{"formula": "wurtzite Al0.75Sc0.25N co-doped with Zn on 8.33% of cation sites and O on 8.33% of anion sites", "case": "σ = 0, single SQS configuration, Al32Sc12Zn4N44O4", "xc": "DFT (PBEsol)", "remark": "the same calculation in r2SCAN+rVV10 missed its lab check", "ion-clamped dielectric constant perpendicular to c": 5.21, "high-frequency dielectric constant parallel to the c axis": 5.45}